DFT results

Crystal  Case  Method  Remark  log₁₀ of the rate coefficient in cm³ molecule⁻¹ s⁻¹ at 100 °C in the high-pressure limit  log₁₀ of the rate coefficient in cm³ molecule⁻¹ s⁻¹ at 200 °C in the high-pressure limit  log₁₀ of the rate coefficient in cm³ molecule⁻¹ s⁻¹ at 300 °C in the high-pressure limit  log₁₀ of the rate coefficient in cm³ molecule⁻¹ s⁻¹ at 400 °C in the high-pressure limit
gas-phase ligand exchange WH2Cp2 + SiH2Cl2 → WHCp2Cl + SiH3Cl  -  transition-state theory with Eckart tunneling on PW6B95-D3(BJ)//ωB97X-D3(BJ)  not checked against measurements  -32.7  -28.9  -26.3  -24.5
gas-phase protolysis Mo(CH2CHCH2)Cp(CO)2 + HCl → Mo(CH2CHCH2)Cl(CO)2 + CpH  -  transition-state theory with Eckart tunneling on PBE0-D3(BJ)//ωB97X-D3(BJ)  the same calculation in ωB97M-V missed its lab check on rates  -30.1  -26.5  -24.2  -22.5
gas-phase reaction Ru(C2H5)Cp(CO) + Si(NH2)4 → RuH(NHSi(NH2)3)(C2H5)Cp(CO)  second reactant: a molecular model of an amino group; surface modeled: silicon nitride  transition-state theory with Eckart tunneling on PW6B95-D3(BJ)//ωB97X-D3(BJ)  not checked against measurements  -28.2  -25.6  -23.8  -22.5
the gas-phase oxidative addition Ru(dmbd)(CO)2 + H2O → RuH(dmbd)(OH)(CO)2  dmbd: 2,3-dimethylbutadiene  transition-state theory with Eckart tunneling on r²SCAN-D4//ωB97X-D3(BJ)  the same calculation in ωB97M-V missed its lab check on rates; part of the path wasn't followed, so the barrier may be higher; may be far slower at low pressure  -25.4  -23.0  -21.3  -20.1